potassium lanthanum telluride KLaTe<sub>2</sub> (R-3m) by DFT-r2SCAN → bulk modulus 27 GPa